## dried amorphous SiO2, with strained, exposed Si and 1.4 free OH per nm², O atom (in CH3O3S; bonded to S, and to Si of the surface) of reacted MeSO3H (split into CH3O3S (on Si) and H (on O)), coverage 0.69 per nm²
PBEsol ΔSCF on r²SCAN+rVV10 geometries results
remark: its lab check passed, but had no case like this; one small patch, and a learned potential made the glass; the surface is metastable, as it has a lower form; other products may be lower
core-level O 1s binding energy (from the vacuum level of the adsorbate-free surface, calibrated to one measured line): 539.34 eV
core-level O 1s binding-energy shift (relative to the substrate's own line): 1.16 eV